Calculated properties

CuAl2 (I4/mcm), dissolved Y, rich limits set by the pure elements or spontaneous vacancies, ignoring other compounds; DFT (r2SCAN) (remark: this method missed its lab check; this route is in doubt); equilibrium activation energy for diffusion by the Al vacancy mechanism, relative to its most stable site (Cu-rich limit): 1.69 eV; activation energy for Al-vacancy-mediated diffusion at equilibrium under Al-rich conditions, referenced to the most stable site: 1.93 eV
PtAl2 (Fm-3m), dissolved Na, rich limits set by the pure elements or spontaneous vacancies, ignoring other compounds; optB86b-vdW on r2SCAN geometries (remark: the same calculation in r2SCAN missed its lab check); equilibrium activation energy for diffusion by the Al vacancy mechanism, relative to its most stable site (Pt-rich limit): 1.61 eV; activation energy for Al-vacancy-mediated diffusion at equilibrium under Al-rich conditions, referenced to the most stable site: 2.93 eV